Simulation summary

compound; case; functional; remark; mean Cl-Y ICOHP (added Cl bonded to 3 Y) [eV]; mean Cl-Y bond order ICOBI (added Cl bonded to 3 Y)
hydroxyl-covered (111) facet of bixbyite-structured Y₂O₃ carrying 3.1 bridged OH groups per square nanometer, after taking up 0.5 HCl per square nanometer; 1.94 nm² cell; r2SCAN+rVV10; from a provisional projection; -1.80; 0.27